SnPtS2Se2 in C2/m, sheet, 1 layer by r²SCAN → EA 4.83 eV
AuSe4Zr2 in Fd-3m, no. 227 by GFN1-xTB (tight binding) → atomic volume 24.2 Å3/atom
LiCrSi2O6 in C2/c, neutral Si vacancy, 40-atom cell by GGA-PBE → total spin moment per cell 8 μB, maximum local spin moment 2.161 μB
WMoSe4 in Cm by rev-vdW-DF2 → atomic volume 20.6 Å3/atom
hexagonal-diamond germanium in P63/mmc, no. 194, (11-20) facet, 8.0 Å layer with hydrogen surface passivation by GGA-PBEsol → calculated bandgap energy 1.38 eV
δ′-niobium nitride in P63/mmc, no. 194, (10-10) facet, 7.7 Å thick by GGA-PBEsol → average distance from each atom to its closest neighbor 2.137 angstrom, z_max − z_min of the slab's atomic positions 6.405 angstrom, shortest interatomic contact 2.110 angstrom
BrCY, 2D form by revPBE → density of states N(E) averaged over approximately EF ± 0.4 eV 0.232 states/eV per atom
AlBN2 in P-4m2, no. 115, C_N, 1-in-16 replacement by HSE06@PBE (remark: doubtful) → calculated largest eigenvalue gap in the neighborhood of the Fermi level 1.815 eV
BiSb3Se4Te2 in Pm, sheet, 1 layer by HSE06@PBE → calculated bandgap energy 1.36 eV
WGeSi in I4mm, V substituting for W, 11.1% V by GGA-PBEsol → density of states N(E) averaged over approximately EF ± 0.4 eV 0.231 states/eV per atom
Co3Fe3NiPd2 in P31m, no. 157, (10-10) facet, 11.5 Å thick by GGA-PBEsol (remark: doubtful) → surface energy 2.22 J/m2
indium antimonide-I, (110) facet, 7.0 Å thick by TPSS → EA 4.32 eV; vs experiment: electron affinity = 4.59 eV (single crystal, (110) face, photoelectric threshold minus gap)
MnP-type NiSi in Pnma, (001) surface, 5.6 Å film by r²SCAN → E_vac − EF 4.30 eV; vs experiment: NiSi (Pnma): work function = 4.82 eV
CdMg5O6 in C2/m, no. 12, V_Mg^{0} (site 2 of 3), supercell size: 24 atoms by RPBE → total spin moment per cell 2 μB, maximum local spin moment 0.162 μB
CoNi3Si4 in R3, no. 146, Al_Si (next to 1 Co, 6 Ni and 6 Si), 25% Al-doped by LDA (remark: doubtful: the average over energy may be far from the value at the Fermi level itself, and can even change the other way) → density of states N(E) averaged over approximately EF ± 0.4 eV 0.342 states/eV per atom
rock-salt RbH in Fm-3m, (001) surface, 11.9 Å film by GGA-PBEsol (remark: doubtful) → shortest interatomic contact 2.915 angstrom
YAlN2 in P3m1, (11-20) surface, 6.9 Å film by HSEsol → calculated bandgap energy 2.58 eV
BiLaS3 in P3m1, no. 156, (11-20) facet, 4.6 Å thick by GGA-PBE → calculated direct band gap 1.563 eV
SnPtS4 in C2/m by PET-OMat-S+D3(BJ) (machine-learned potential) → B0 44 GPa
CoMnSb2V2 in R3m, no. 160, (11-20) facet, 8.3 Å thick by LDA (remark: doubtful) → EA 4.27 eV
HfN4Ti2Zr in Pmmm, no. 47, V_Hf^{0}, supercell size: 32 atoms by GGA-PBE → density of states N(E) averaged over approximately EF ± 0.4 eV 0.395 states/eV per atom
H2MnO2 in C2/m, neutral H interstitial, 30-atom cell, from the pure elements by LDA (remark: doubtful: it includes the strain energy of another functional's geometry) → energy of formation 1.79 eV
PtSn2, (111) film, about 11 Å thick by GGA-PBE → density of states N(E) averaged over approximately EF ± 0.2 eV 0.408 states/eV per atom
niobium(V) oxide (Nb2O5) in Pmmn, no. 59, (010) facet, 12.9 Å thick by HSE06@PBE → E_vac − E_VBM 6.96 eV; vs experiment: Nb2O5 (phase not stated): ionisation energy = 7.79 eV
Bi2Sr2Zn in Ibam, no. 72 by r²SCAN+D3(BJ) → density of states N(E) averaged over approximately EF ± 0.4 eV 0.074 states/eV per atom
rock-salt LiCl in Fm-3m by PBE+D3(BJ) → calculated bandgap energy 6.28 eV; vs experiment: band gap = 9.5 eV (rock-salt, approximate)
Al3AsBiSb in P3m1, no. 156 by r²SCAN → calculated direct band gap 0.281 eV
CuRh2S4 in I41/amd, no. 141, Ag_Cu, 1-in-4 replacement by GGA-PBEsol (remark: doubtful) → density of states N(E) averaged over approximately EF ± 0.4 eV 0.482 states/eV per atom
B1 cadmium oxide by r²SCAN → unit cell dimension a 4.724 angstrom; vs experiment: a = 4.695 Å (298 K)
C6Ge2Si7Sn in Pm, no. 6, Fe_Si (site 6 of 7), 14.3% Fe-doped by GGA-PBEsol → unit cell dimension a 5.815 angstrom, b 3.174 angstrom, lattice parameter c 11.34 angstrom, average distance from the impurity site to the 2 nearest atoms 1.930 angstrom, volume change per atom -1.883 %
Ge3Si3N8 in Pm, C substituting for N (site 1 of 8), 12.5% C by GGA-PBEsol → unit cell dimension a 7.973 angstrom, b 2.980 angstrom, lattice parameter c 8.019 angstrom, average distance from the impurity site to the 3 nearest atoms 1.868 angstrom, volume change per atom 2.557 %
ordered InTe0.5Se0.5 in Pmn21, no. 31 by HSEsol → calculated direct band gap 0.905 eV